Within PET-OMAD-S (machine-learned potential), Ba2BiTaO6 (Pmm2) is found to have a V/N of 17.4 Å³ per atom.

Zr2S3Te (No. 156) (-1.5% (0001) biaxial strain) was studied in PBE+D3(BJ), where its out-of-plane strain normal to (0001) equals 0.741 %.